DFT results

MoO2Cl2 adsorbed on Ge(111), with one Cl on each top Ge atom, coverage 0.80 per nm², intact by r2SCAN+rVV10 => shortest non-bonded adsorbate Mo to surface Cl distance 4.16 Å, largest change in Mo-O bond length on adsorption 0.002 Å, largest change in Mo-Cl bond length on adsorption 0.001 Å